DFT results

r2SCAN+rVV10 gives Ag₃Ga₃SiSe₈ (No. 81) (remark: without LO-TO splitting) a maximum zone-center phonon frequency (no LO-TO splitting) of 431 cm⁻¹.
r2SCAN predicts that Ba₃P₁₄ (No. 14) (remark: without LO-TO splitting) has a maximum zone-center phonon frequency (no LO-TO splitting) of 466 cm⁻¹.
r2SCAN+U predicts that Ba₂VO₄ (No. 14) (remark: without LO-TO splitting) has a maximum zone-center phonon frequency (no LO-TO splitting) of 764 cm⁻¹.
r2SCAN+rVV10 predicts that Sn₂P₂Se₆ (No. 7) (remark: without LO-TO splitting) has a maximum zone-center phonon frequency (no LO-TO splitting) of 470 cm⁻¹.
r2SCAN predicts that GaTiTaO₆ (No. 102) (remark: has imaginary modes; without LO-TO splitting) has a maximum zone-center phonon frequency (no LO-TO splitting) of 848 cm⁻¹.
r2SCAN gives Sr(N₃)F (No. 11) (remark: has imaginary modes; without LO-TO splitting) a maximum zone-center phonon frequency (no LO-TO splitting) of 2181 cm⁻¹.
r2SCAN+U+rVV10 predicts that WSe₆ICl₆ (No. 2) (remark: without LO-TO splitting) has a maximum zone-center phonon frequency (no LO-TO splitting) of 374 cm⁻¹.
r2SCAN gives La₂MgPdO₆ (No. 148) (remark: without LO-TO splitting) a maximum zone-center phonon frequency (no LO-TO splitting) of 676 cm⁻¹.
r2SCAN+rVV10 predicts that KTcCl₃ (No. 15) (remark: without LO-TO splitting) has a maximum zone-center phonon frequency (no LO-TO splitting) of 401 cm⁻¹.
r2SCAN+rVV10 predicts that Ba₂InSbSe₅ (No. 36) (remark: has imaginary modes; without LO-TO splitting) has a maximum zone-center phonon frequency (no LO-TO splitting) of 236 cm⁻¹.
r2SCAN predicts that BaSm₂PdO₅ (No. 127) (remark: without LO-TO splitting) has a maximum zone-center phonon frequency (no LO-TO splitting) of 700 cm⁻¹.
r2SCAN predicts that K₂TeO₃ (No. 147) (remark: without LO-TO splitting) has a maximum zone-center phonon frequency (no LO-TO splitting) of 765 cm⁻¹.
r2SCAN+U gives Na₂Fe(HPO₃)₂ (No. 62) (remark: has imaginary modes; without LO-TO splitting) a maximum zone-center phonon frequency (no LO-TO splitting) of 2495 cm⁻¹.
r2SCAN predicts that ZnZr(SO4)3 (R3c) (remark: has imaginary modes; without LO-TO splitting) has a maximum zone-center phonon frequency (no LO-TO splitting) of 1361 cm⁻¹.
r2SCAN predicts that Y₃CuO₆ (No. 2) (remark: without LO-TO splitting) has a maximum zone-center phonon frequency (no LO-TO splitting) of 639 cm⁻¹.
r2SCAN gives Sr₂ZnO₃ (No. 62) (remark: without LO-TO splitting) a maximum zone-center phonon frequency (no LO-TO splitting) of 530 cm⁻¹.